Simulation summary

Q: What does r2SCAN give for KLi<sub>2</sub>SnF<sub>8</sub> (P-1)?
A: The absolute value of the nuclear quadrupole coupling constant of lithium is 0.151 MHz, the highest Li NQR frequency is 0.076 MHz, the principal EFG component V<sub>zz</sub> at the Sn site is -3.27 ×10²¹ V/m² and the (V<sub>xx</sub> − V<sub>yy</sub>)/V<sub>zz</sub> at the Sn site is 0.59.

Task: estimate the r2SCAN result for dilithium hexafluoroiridate (P4<sub>2</sub>/mnm).
Answer: avg. Bader charge (Li) 0.92 e, avg. Bader charge (Ir) 2.17 e and avg. Bader charge (F) -0.67 e

Q: What does r2SCAN give for ZrNb2Si (Cmcm)?
A: The calculated energy gap is 0.00 eV.

Q: What does r2SCAN give for C14 ZrV<sub>2</sub>?
A: The unscreened plasma energy of the conduction electrons is 2.95 eV, the lowest principal unscreened plasma frequency is 2.58 eV, the lowest plasmon energy is 9.68 eV, the plasmonic quality factor −ε<sub>1</sub>/ε<sub>2</sub> at 633 nm is 0.10, the percentage of solar radiation absorbed by an opaque slab is 37 % and the VLT (10 nm film) is 15 %.

Task: estimate the r2SCAN+rVV10 result for SbSe (P-3m1).
Answer: stiffness matrix element C<sub>11</sub> 90.4 GPa, stiffness matrix element C<sub>12</sub> 26.6 GPa, stiffness matrix element C<sub>13</sub> 22.7 GPa, stiffness matrix element C<sub>33</sub> 30.5 GPa, stiffness matrix element C<sub>44</sub> 21.2 GPa and stiffness matrix element C<sub>14</sub> 11.6 GPa

Q: What does r2SCAN give for Th<sub>3</sub>Pd<sub>4</sub> (R-3)?
A: The absorptive part of the interband relative permittivity at 3 eV is 11 and the absorptive part of the interband relative permittivity at 5 eV is 11.

Task: estimate the r2SCAN result for TiFeCo<sub>2</sub> (Fm-3m).
Answer: magnetisation μ<sub>0M</sub> 1.35 T and Fermi-level spin polarization 56 %

Q: What does r2SCAN+U give for LiCa<sub>2</sub>PuO<sub>6</sub> (P2<sub>1</sub>/c)?
A: The magnetisation μ<sub>0M</sub> is 0.093 T.

Q: What does r2SCAN give for FeNiPt<sub>2</sub> (P4/mmm)?
A: The ρλ product along the least favorable axis is 9.94 ×10⁻¹⁶ Ω m² and the transport spin polarization P<sub>t</sub> is 54 %.

Task: estimate the r2SCAN result for Ba<sub>2</sub>PdAu<sub>6</sub>Si (R-3m).
Answer: real part of the relative permittivity at 633 nm -1.4 and Im(ε) at 633 nm 14

Task: estimate the r2SCAN result for NbRh<sub>3</sub>Zn<sub>2</sub> (P4/mmm).
Answer: plasma energy ħω_p 3.06 eV, root mean square (RMS) electron velocity on the Fermi surface 3.40 ×10⁵ m/s, ρ<sub>0λ</sub> product 21.0 ×10⁻¹⁶ Ω m², minimum plasma frequency 3.02 eV, maximum Drude plasma frequency 3.08 eV and ρλ along the most favorable axis 18.6 ×10⁻¹⁶ Ω m²

Task: estimate the r2SCAN result for sodium cerate (C2/m).
Answer: average volume per atom 14.2 Å^3/atom